Simulation summary

Compound & Space group & Functional & Remark & Excess enthalpy over a mechanical mixture of R-3m V2CAs2 and R-3m V2CP2 [meV atom⁻¹] \\
\hline
V4C2As3P & Pm & r2SCAN+D3(BJ) & doubtful: the cell and its end members may not have kept one structure & 38.19 \\
V2CAsP & P2/m & BEEF-vdW & doubtful: the cell and its end members may not have kept one structure & 47.99 \\